{"compound": "C26H10F2N4Se2", "space_group": "P-1, triclinic", "method": "r2SCAN+rVV10", "avg. Bader vol. (C) [Å3]": 9.7, "avg. Bader vol. (H) [Å3]": 6.2, "avg. Bader vol. (N) [Å3]": 22.5, "avg. Bader vol. (Se) [Å3]": 27.7, "avg. Bader vol. (F) [Å3]": 14.0}
{"compound": "AgCo2Ti3", "space_group": "P4/mmm, tetragonal", "method": "r²SCAN", "V/N [Å3/atom]": 14.6}
{"compound": "B2CaPd5", "space_group": "Immm, orthorhombic", "method": "r²SCAN", "CIE 1976 lightness": 81, "CIELAB a*": 1, "CIELAB b*": 5, "CIELAB chroma C*": 5}
{"compound": "CoIr4V4", "space_group": "I4/mmm, tetragonal", "method": "r²SCAN", "imaginary dielectric function ε2 (interband only) at 3 eV": 34, "imaginary dielectric function ε2 (interband only) at 5 eV": 8.6}